DFT results

1. bare Mo(110), reaction AlCl3 → AlCl2* + Cl* at a full inhibitor layer of (dimethylamino)trimethylsilane (bound by SiMe3(NMe2) → SiC5H14N* + ½ H2; 2.0 per nm²), 1.54 nm² cell: rev-vdW-DF2//r2SCAN+rVV10 (remark: not checked against measurements; a higher saddle may lie on the way; the inhibitors move aside, over an unknown barrier) TS energy relative to separated reactants -2.13 eV, change in transition-state energy due to the inhibitor (inhibited − uninhibited, most favorable site on each) 0.29 eV
2. bare Ru(0001), reaction [C6H9]* + RuO4 → [C6H9]O2RuO2* at a full inhibitor layer of 1-hexyne (bound by BuCCH → C6H9* + ½ H2; 6.3 per nm²), less one molecule per cell,, 1.57 nm² cell: rev-vdW-DF2//r2SCAN+rVV10 (remark: not checked against measurements; the top may be a constrained point on the way into the layer) TS energy relative to separated reactants -0.36 eV
3. amorphous HfO₂ with 6.7 OH/nm², reaction SiMe2(nOct)(NMe2) → SiMe2(nOct)* + NMe2* (SiMe2(nOct)(NMe2) = (dimethylamino)dimethyl(octyl)silane), surface cell area 2.39 nm²: r2SCAN+rVV10 (remark: this method missed its lab check on barriers; one patch of a glass that a learned potential made) TS energy relative to separated reactants -0.34 eV
4. clean TiN (100) facet, reaction [C6H5N]H* + Mn(iPr-amd)2 → [C6H5N]Mn(iPr-amd)* + HiPr-amd (Mn(iPr-amd)2 = bis(N,N'-diisopropylacetamidinato)manganese) at a full inhibitor layer of aniline (bound by aniline → C6H6N* + ½ H2; 4.5 per nm²), less one molecule per cell,, surface cell area 1.78 nm²: optB88-vdW//r2SCAN+rVV10 (remark: not checked against measurements; a higher saddle may lie on the way; an unconfirmed saddle) TS energy relative to separated reactants 1.72 eV, activation barrier from the adsorbed state 2.91 eV
5. clean Rh(111), reaction [C6H6N]* + HfCl4 → Cl* + [C6H6N]HfCl3 at a full inhibitor layer of aniline (bound by aniline → C6H6N* + ½ H2; 3.0 per nm²), surface cell area 0.99 nm²: rev-vdW-DF2//r2SCAN+rVV10 (remark: not checked against measurements; from a constrained structure, not a true saddle; its electronic state is in doubt; r2SCAN+rVV10's magnetism here may be an artefact) TS energy relative to separated reactants -0.58 eV, activation barrier from the adsorbed state 0.38 eV
6. amorphous SiO2 with 4.1 OH per nm², reaction O-[C3H9Si]* + SiH2I2 → O-SiH2I* + [C3H9Si]I at a full inhibitor layer of (dimethylamino)trimethylsilane (bound by SiMe3(NMe2) + H* → SiC3H9* + C2H7N; 2.8 per nm²), less one molecule per cell,, 1.45 nm² cell: optB88-vdW//r2SCAN+rVV10 (remark: not checked against measurements; one patch of a glass that a learned potential made; the slab has a lower form) TS energy relative to separated reactants 1.63 eV, activation barrier from the adsorbed state 2.31 eV, ΔE, separated reactants → adsorbed products -0.27 eV, ΔE, separated reactants → separated products 0.14 eV
7. bare Si-Co-Si-terminated CoSi₂(111) surface, reaction Ru(tmm)(CO)3 → Ru(tmm)(CO)2* + CO* (Ru(tmm)(CO)3 = tricarbonyl(trimethylenemethane)ruthenium) at a full inhibitor layer of (dimethylamino)trimethylsilane (bound by SiMe3(NMe2) → SiC5H14N* + H*; 2.7 per nm²), surface cell area 1.10 nm²: r2SCAN+rVV10 (remark: not checked against measurements; a higher saddle may lie on the way; a spectator ligand has slipped on or left its metal; from a constrained structure, not a true saddle; the top may be a constrained point on the way into the layer) TS energy relative to separated reactants 1.36 eV, activation barrier from the adsorbed state 1.85 eV, change in transition-state energy due to the inhibitor (inhibited − uninhibited, most favorable site on each) 3.35 eV
8. uncovered cubic TaN(100) in a distorted form, reaction [C6H6N]* + Ta(NMe2)5 → NMe2* + [C6H6N]Ta(NMe2)4* (Ta(NMe2)5 = pentakis(dimethylamido)tantalum) at a full inhibitor layer of aniline (bound by aniline → C6H6N* + ½ H2; 3.9 per nm²), less one molecule per cell,, surface cell area 1.54 nm²: rev-vdW-DF2//r2SCAN+rVV10 (remark: not checked against measurements; from a constrained structure, not a true saddle; its electronic state is in doubt; the ideal slab's distortion is peculiar to this cell) TS energy relative to separated reactants 5.30 eV, activation barrier from the adsorbed state 6.16 eV
9. wz-CoO(0001) with 5.7 bridging OH nm⁻², as a model of the native oxide on cobalt, reaction O-H* + HfCl4 → O-HfCl3* + HCl at a full inhibitor layer of 3-hexyne (bound by hexyne + H* → C6H11*; 2.8 per nm²), surface cell area 1.40 nm²: optB88-vdW//r2SCAN+rVV10 (remark: not checked against measurements; from a constrained structure, not a true saddle; the true top may be higher; this method nearly closes the oxide's gap) TS energy relative to separated reactants 0.33 eV, activation barrier from the adsorbed state 0.81 eV, change in transition-state energy due to the inhibitor (inhibited − uninhibited, most favorable site on each) 2.60 eV
10. clean W(110), reaction ZrCp(NMe2)3 → C11H22N3Zr* + H* (by C-H scission; ZrCp(NMe2)3 = (cyclopentadienyl)tris(dimethylamido)zirconium) at a full inhibitor layer of butanethiol (bound by BuSH → C4H9S* + ½ H2; 6.1 per nm²), less one molecule per cell,, surface cell area 1.48 nm²: optB88-vdW//r2SCAN+rVV10 (remark: not checked against measurements; from a constrained structure, not a true saddle; the reference layer relaxed to a lower form) TS energy relative to separated reactants 4.37 eV, activation barrier from the adsorbed state 5.21 eV, change in transition-state energy due to the inhibitor (inhibited − uninhibited, most favorable site on each) 7.19 eV
11. clean Cu(111), reaction [C4H7O2]* + HfCp(NMe2)3 → NMe2* + [C4H7O2]Hf(C5H5)(NMe2)2* (HfCp(NMe2)3 = (cyclopentadienyl)tris(dimethylamido)hafnium) at a full inhibitor layer of butanoic acid (bound by nPrCOOH → C4H7O2* + ½ H2; 6.1 per nm²), surface cell area 1.48 nm²: optB88-vdW//r2SCAN+rVV10 (remark: not checked against measurements; a surface atom is drawn up, over an unknown barrier; from a constrained structure, not a true saddle) TS energy relative to separated reactants 4.95 eV, activation barrier from the adsorbed state 5.70 eV
12. bare C54-phase TiSi₂(001), reaction Ru(C6H6)(chd) → Ru(C6H6)* + chd* (Ru(C6H6)(chd) = (benzene)(1,3-cyclohexadiene)ruthenium), surface cell area 1.57 nm²: r2SCAN+rVV10 (remark: this method missed its lab check on barriers; from a constrained structure, not a true saddle; the slab has a lower form) TS energy relative to separated reactants -2.22 eV
13. Cu2O(100) with 5.6 bridging OH per nm² (a model of copper's native oxide), carrying the product of O-H* + Ru(dmpd)2 → O-Ru(dmpd)* + Hdmpd, reaction Ru(dmpd)* + H2 → RuH* + Hdmpd, surface cell area 1.43 nm²: HSE06-D3(BJ)//r2SCAN+rVV10 (remark: not checked against measurements; a spin crossing wasn't calculated; the precursor's own reaction is doubtful; the reference surface relaxed to a lower form) TS energy relative to separated reactants 0.12 eV
14. AlN(0001), with NH2 on three in four of the top Al atoms and NH3 on the rest, carrying the product of N-H* + Ru(cymene)(chd) → N-Ru(cymene)(chd·H)*, reaction Ru(cymene)(chd·H)* + H2 → Ru(chd·H)(H2)* + cymene (with the co-reactant's H-H bond parted), surface cell area 1.00 nm²: rev-vdW-DF2//r2SCAN+rVV10 (remark: not checked against measurements; a lower path may exist; crowded by its periodic images; the ligand could probably leave far faster unaided; the polar slab has an unscreened field; the precursor's own reaction is doubtful; the reference surface relaxed to a lower form) TS energy relative to separated reactants 0.10 eV
15. clean NiSi(010) (Pnma setting, b the shortest axis), reaction [C6H5N]H* + Hf(NMe2)4 → [C6H5N]Hf(NMe2)3* + HNMe2 (Hf(NMe2)4 = tetrakis(dimethylamido)hafnium) at a full inhibitor layer of aniline (bound by aniline → C6H6N* + H*; 2.7 per nm²), surface cell area 1.13 nm²: rev-vdW-DF2//r2SCAN+rVV10 (remark: not checked against measurements; an unconfirmed saddle; other bonds change too; the slab has a lower form) TS energy relative to separated reactants 0.44 eV, activation barrier from the adsorbed state 1.37 eV
16. native oxide of tungsten, modeled as amorphous WO₃ with 4.1 OH per nm², reaction O-[C6H11]* + MoCl5 → O-MoCl4* + [C6H11]Cl at a full inhibitor layer of 3-hexyne (bound by hexyne + H* → C6H11*; 2.7 per nm²), less one molecule per cell,, surface cell area 1.46 nm²: HSE06-D3(BJ)//r2SCAN+rVV10 (remark: not checked against measurements; a higher saddle may lie on the way; from a constrained structure, not a true saddle; its electronic state is in doubt; may be too low, as electrons probably enter the slab's coarsely sampled conduction band; one patch of a glass that a learned potential made) TS energy relative to separated reactants 2.51 eV, activation barrier from the adsorbed state 3.50 eV